With DFT (r2SCAN), we obtain for a La_Y center (next to 1 As, 2 P and 3 Te) in Y8AsP3Te4 (R-3m) (1 in 16) a density of states within about 0.4 eV of the Fermi level of 0.351 states/eV per atom.
With DFT (LDA), we obtain for an Al_Sn center (site 1 of 3) in ordered Sn0.3Ge0.6Si0.1 (Cm) (1 in 9) (remark: doubtful: it includes the strain energy of another functional's geometry) a substitution energy of 0.1 eV.